crystal; space group; method; formation energy per atom [eV atom⁻¹]; experiment
SrPb₂SbAs; R3m; rev-vdW-DF2; -0.50; -
Hf₆O; R3̄; r²SCAN; -0.87; -
CsNi4Ge3; P4/mmm; r2SCAN+rVV10; -0.13; -
Mg₃Be₈SnTe₁₂; P1; HSEsol; -0.52; -
PdCu47Ge6; P-6; r²SCAN; 0.00; -
cubic CaSiO3 perovskite; Pm-3m; r²SCAN; -3.08; CaSiO3 (phase not stated): formation enthalpy -378 kcal/mol (298 K)
SiAs2O5; Cmc21; r²SCAN; -1.88; -
gahnite (zinc aluminate); -; r²SCAN; -2.90; formation enthalpy -2067 kJ/mol (cubic)